{"compound": "MgCdZnO3", "space_group": "P21/m", "method": "r²SCAN", "cell parameter a [angstrom]": 5.508, "b [angstrom]": 3.088, "c-axis length [angstrom]": 7.601}
{"compound": "BaSrZrTiO6", "space_group": "I-4", "method": "GGA-PBEsol", "cell parameter a [angstrom]": 5.708, "c-axis length [angstrom]": 8.123}
{"compound": "manganese sulfide", "space_group": "Fm-3m", "system": "Mn-site Cr (Cr_Mn), 25% Cr", "method": "GGA-PBEsol", "remark": "not the ground state", "cell parameter a [angstrom]": 4.945, "average distance from the dopant site to its 6 nearest neighbors [angstrom]": 2.473, "ΔV_atom/V_atom [%]": -0.291}
{"compound": "CaS", "space_group": "R-3m", "system": "under +1.2% of biaxial strain in the (111) plane", "method": "GGA-PBE", "cell parameter a [angstrom]": 4.086, "c-axis length [angstrom]": 9.827}
{"compound": "WAl5", "space_group": "P6322", "method": "LDA", "cell parameter a [angstrom]": 4.849, "c-axis length [angstrom]": 8.775, "volumetric mass density [g/cm3]": 5.925, "mean nearest-neighbour distance [angstrom]": 2.721, "minimum nearest-neighbour distance [angstrom]": 2.718, "observed": "WAl5 (δ, hexagonal, P63): density = 5.71 g/cm³ (X-ray)"}
{"compound": "Cd3SSeTe", "space_group": "Cm", "method": "GGA-PBE", "cell parameter a [angstrom]": 14.66, "b [angstrom]": 4.421, "c-axis length [angstrom]": 6.231, "volumetric mass density [g/cm3]": 5.231, "mean nearest-neighbour distance [angstrom]": 2.642, "lattice angle β of the conventional cell [degrees]": 115.1}
{"compound": "ordered Ge2.5Si0.5N4", "space_group": "Pm", "method": "r²SCAN", "cell parameter a [angstrom]": 7.966, "b [angstrom]": 3.052, "c-axis length [angstrom]": 7.979}
{"compound": "In2Ga2PSb3", "space_group": "R3m", "system": "Pb substituting for Ga (next to 3 P and 1 Sb), 12.5% Pb", "method": "GGA-PBEsol", "cell parameter a [angstrom]": 4.400, "c-axis length [angstrom]": 42.94, "average distance from the dopant site to its 4 nearest neighbors [angstrom]": 2.852, "ΔV_atom/V_atom [%]": 2.118}
{"compound": "ZrTi2N3", "space_group": "P-3m1", "method": "GGA-PBEsol", "cell parameter a [angstrom]": 3.060, "c-axis length [angstrom]": 7.492}
{"compound": "Cr3Ga", "space_group": "Pm-3n", "system": "Cr-site vanadium, 1 in 24", "method": "GGA-PBEsol", "cell parameter a [angstrom]": 4.542, "average distance from the dopant site to its 14 nearest neighbors [angstrom]": 2.648, "ΔV_atom/V_atom [%]": 0.458}
{"compound": "Ta2Si", "space_group": "I4/mcm", "method": "GGA-PBEsol", "cell parameter a [angstrom]": 6.144, "c-axis length [angstrom]": 5.044, "volumetric mass density [g/cm3]": 13.61, "mean nearest-neighbour distance [angstrom]": 2.589, "minimum nearest-neighbour distance [angstrom]": 2.522, "observed": "a = 6.157 Å (tetragonal), density = 13.54 g/cm³ (X-ray)"}
{"compound": "ordered Ga0.5Al0.5N", "space_group": "P3m1", "method": "GGA-PBEsol", "cell parameter a [angstrom]": 3.147, "c-axis length [angstrom]": 5.096, "volumetric mass density [g/cm3]": 4.739, "mean nearest-neighbour distance [angstrom]": 1.909, "average distance d_avg from Al to the 4 nearest atoms [angstrom]": 1.904}
{"compound": "InPdAu3Sn3", "space_group": "Pm", "system": "Sn-site Sb (Sb_Sn) (next to 3 Au, 2 Pd and 2 Sn), 8.33% Sb", "method": "GGA-PBEsol", "remark": "doubtful: the cells may differ in a second way, such as a distortion that only some of them made, so their differences needn't come from the stated change", "cell parameter a [angstrom]": 5.427, "b [angstrom]": 4.343, "c-axis length [angstrom]": 14.55, "average distance from the dopant site to its 7 nearest neighbors [angstrom]": 2.900, "ΔV_atom/V_atom [%]": -0.456}
{"compound": "SnSi6Ge7", "space_group": "R3", "system": "Ge-site C (C_Ge) (site 3 of 3), 1 in 21", "method": "GGA-PBEsol", "cell parameter a [angstrom]": 10.39, "c-axis length [angstrom]": 9.634, "average distance from the dopant site to its 4 nearest neighbors [angstrom]": 2.046, "ΔV_atom/V_atom [%]": -3.045}
{"compound": "TaNb2CN2", "space_group": "P-6m2", "system": "Nb-site vanadium, 1 in 8", "method": "GGA-PBEsol", "cell parameter a [angstrom]": 2.947, "c-axis length [angstrom]": 8.516, "average distance from the dopant site to its 6 nearest neighbors [angstrom]": 2.192, "ΔV_atom/V_atom [%]": -1.517}
{"compound": "Al6P5N", "space_group": "P31m", "system": "C substituting for P (site 1 of 2), 1 in 15", "method": "r²SCAN", "cell parameter a [angstrom]": 6.376, "c-axis length [angstrom]": 6.061, "average distance from the dopant site to its 4 nearest neighbors [angstrom]": 1.987, "ΔV_atom/V_atom [%]": -3.047}
{"compound": "RuNiSi2", "space_group": "Pmn21", "method": "GGA-PBE", "cell parameter a [angstrom]": 3.048, "b [angstrom]": 5.463, "c-axis length [angstrom]": 6.247}
{"compound": "WMoTe2SSe", "space_group": "P1", "system": "Mo-site Ta (Ta_Mo) (site 2 of 2), 1 in 4", "method": "r2SCAN+D3(BJ)", "cell parameter a [angstrom]": 3.405, "b [angstrom]": 5.862, "c-axis length [angstrom]": 14.06, "average distance from the dopant site to its 6 nearest neighbors [angstrom]": 2.646, "ΔV_atom/V_atom [%]": 0.459}
{"compound": "TiSi2O6", "space_group": "C222", "system": "Ti-site Ta (Ta_Ti), 1 in 4", "method": "GGA-PBEsol", "cell parameter a [angstrom]": 5.072, "b [angstrom]": 9.578, "c-axis length [angstrom]": 5.927, "average distance from the dopant site to its 4 nearest neighbors [angstrom]": 1.902, "ΔV_atom/V_atom [%]": 0.718}
{"compound": "molybdenum trioxide-II", "space_group": "P21/m", "system": "Mo-site Ta (Ta_Mo), 1 in 8", "method": "rev-vdW-DF2", "cell parameter a [angstrom]": 3.904, "b [angstrom]": 3.722, "c-axis length [angstrom]": 7.254, "average distance from the dopant site to its 4 nearest neighbors [angstrom]": 1.926, "ΔV_atom/V_atom [%]": 0.477}
{"compound": "Ti5C2N3", "space_group": "I4/mmm", "method": "GGA-PBEsol", "cell parameter a [angstrom]": 2.998, "c-axis length [angstrom]": 21.20}
{"compound": "TiNb2MoN4", "space_group": "Pmm2", "method": "GGA-PBEsol", "cell parameter a [angstrom]": 2.916, "b [angstrom]": 5.419, "c-axis length [angstrom]": 5.046}
{"compound": "ZrTiO4", "space_group": "I-4m2", "system": "Pd substituting for Ti, 20% Pd", "method": "GGA-PBE", "cell parameter a [angstrom]": 3.940, "c-axis length [angstrom]": 10.23, "average distance from the dopant site to its 6 nearest neighbors [angstrom]": 2.037, "ΔV_atom/V_atom [%]": 0.694}
{"compound": "HgZnS2", "space_group": "P3m1", "method": "GGA-PBEsol", "cell parameter a [angstrom]": 3.948, "c-axis length [angstrom]": 6.579, "volumetric mass density [g/cm3]": 6.172, "mean nearest-neighbour distance [angstrom]": 2.378, "minimum nearest-neighbour distance [angstrom]": 2.311}
{"compound": "Ba2ZrSnO6", "space_group": "P4/mmm", "system": "O-site N (N_O) (next to 2 Zr), 1 in 24", "method": "GGA-PBEsol", "cell parameter a [angstrom]": 4.184, "c-axis length [angstrom]": 8.292, "average distance from the dopant site to its 2 nearest neighbors [angstrom]": 2.134, "ΔV_atom/V_atom [%]": 0.599}
{"compound": "Ga5P2As2Sb", "space_group": "Cm", "method": "GGA-PBE", "cell parameter a [angstrom]": 7.034, "b [angstrom]": 4.063, "c-axis length [angstrom]": 16.79}
{"compound": "KBiTe2", "space_group": "R-3m", "system": "under -0.8% of biaxial strain in the (0001) plane", "method": "GGA-PBE", "cell parameter a [angstrom]": 4.560, "c-axis length [angstrom]": 25.11}
{"compound": "Al2GeSiO7", "space_group": "Cm", "method": "r²SCAN", "cell parameter a [angstrom]": 6.348, "b [angstrom]": 7.811, "c-axis length [angstrom]": 4.915}
{"compound": "MnCoGe2", "space_group": "P6/mmm", "system": "Co-site Ir (Ir_Co), 1 in 9", "method": "GGA-PBEsol", "cell parameter a [angstrom]": 4.991, "c-axis length [angstrom]": 7.836, "average distance from the dopant site to its 10 nearest neighbors [angstrom]": 2.546, "ΔV_atom/V_atom [%]": 1.614}
{"compound": "KMo2AgC2", "space_group": "P-6m2", "method": "GGA-PBEsol", "cell parameter a [angstrom]": 3.114, "c-axis length [angstrom]": 10.83}
{"compound": "BaSrTiSnO6", "space_group": "I-4", "system": "Ti-site Ni (Ni_Ti), 1 in 4", "method": "GGA-PBEsol", "cell parameter a [angstrom]": 5.641, "c-axis length [angstrom]": 8.029, "average distance from the dopant site to its 6 nearest neighbors [angstrom]": 1.919, "ΔV_atom/V_atom [%]": -1.148}
{"compound": "manganese silicon nitride", "space_group": "Pna21", "system": "Si-site Ga (Ga_Si), 1 in 8", "method": "r²SCAN", "cell parameter a [angstrom]": 5.286, "b [angstrom]": 6.473, "c-axis length [angstrom]": 5.047, "average distance from the dopant site to its 4 nearest neighbors [angstrom]": 1.915, "ΔV_atom/V_atom [%]": 0.847}